Computed values

Formula  Space group  System  Method  Result
Zn₂Ge₅N₈  Pmn2₁, No. 31  temperature: 300, mass of: Zn, mass: 9.0  Boltzmann equation in the hybrid HSE06, with Zn's mass set to 9  average lattice thermal conductivity at room temperature from the Boltzmann transport equation (HSE06, mass of one element changed) 73.54 W/m-K; phonon thermal conductivity κph in the best heat-conducting direction at room temperature from HSE06 Boltzmann transport, with the mass of one atomic species altered 91.80 W/m-K; smallest principal value of the HSE06 BTE lattice thermal conductivity tensor at room temperature with the mass of one element artificially altered 49.47 W/m-K; ratio of maximum to minimum directional lattice thermal conductivity at room temperature from the Boltzmann transport equation with HSE06 and a modified atomic mass for one element 1.86; average κL without isotope scattering at room temperature (HSE06 BTE, one element's mass modified) 85.30 W/m-K; mean relative phonon linewidth at room temperature (BTE, HSE06, one element's mass changed) 0.24 %
Cd₃InGa₂As₃S₃  Pmm2, No. 25  -  r2SCAN  net magnetic moment μ 0.00 μ_B/atom
PtGa₂V₂Te₇  P3m1, No. 156  (0001) slab, terminated at a different atomic plane  r²SCAN+D4  surface energy σ 0.15 J/m^2
KNbS₂  P6₃/mmc, No. 194  -  DD-r²SCANH with spin-orbit coupling  minimum direct energy gap less the fundamental gap with the dielectric-dependent hybrid DD-r²SCANH 0.29 eV
Zn5(NH3)2(NO3)2(OH)8  C2/m  (100) surface  r²SCAN+rVV10  ionization potential (IP) 6.93 eV
Ni₃ZnAlGe₅  Immm, No. 71  (110) slab, spin-paired calculation  r2SCAN  surface energy σ 0.97 J/m^2
ZnPdO₃  R-3, No. 148  (0001) slab  r²SCAN+rVV10  surface energy σ 0.77 J/m^2
InTaCl3  R-3  -  r²SCAN with spin-orbit coupling  spin splitting at the top of the valence band with the r2SCAN meta-GGA 0.000 meV; linear-in-k spin-splitting parameter of the valence band edge from r²SCAN 0.00 eV Å; Rashba contribution to the spin texture at the valence band edge (r2SCAN) 0.00 %; CB-edge spin splitting Δc from r2SCAN 0.000 meV; r2SCAN k-linear spin-splitting coefficient at the CBM 0.00 eV Å
Ga₂AlAs₃  Cmc2₁, No. 36  (310) slab  r2SCAN  surface energy σ 0.66 J/m^2
WBSe₃  R3m, No. 160  -  Slack's formula on r²SCAN+rVV10's elastic constants  κ_lat at room temperature from Slack's equation 4.5 W/m-K
Li₁₄Mg₄Cd₂ZnSi₇Te₂₈  Cm, No. 8  -  HSE06  calculated minimum direct band gap 2.10 eV
LaTe₃S  P4/nmm, No. 129  -  r²SCAN+rVV10  formation energy ΔEcp relative to the most competing phases 31 meV/atom; N(EF) 0.28 per eV per atom
B4 magnesium selenide  -  temperature: 300  Boltzmann equation in r²SCAN  lattice thermal conductivity (κxx + κyy + κzz)/3 at room temperature in r2SCAN 24.3 W/m-K; κ_lat along the lowest-conductivity axis (T = 300 K, BTE, r²SCAN) 23.14 W/m-K; κL,max/κL,min at room temperature (r2SCAN, BTE) 1.15; r2SCAN BTE mode-averaged phonon linewidth normalized by frequency at room temperature 0.75 %; fractional contribution of intermode tunnelling to κph at room temperature from the phonon Boltzmann equation in r2SCAN 0.16 %
Mg₂NbS₂F₃  P-6m2, No. 187  -  r2SCAN  formation energy from the elements -2.65 eV/atom
AgMgAuSiTe₄  I-4, No. 82  temperature: 600, bands: hse06, carriers: electrons, doping: 19  phonons at Γ and the response to a field (r²SCAN+rVV10)  total (electronic + ionic) dielectric constant passed to AMSET 12.3; effective polar-optical-phonon (POP) energy 11 meV
YInTeSe  R3m, No. 160  -  r2SCAN  formation energy from the elements -1.33 eV/atom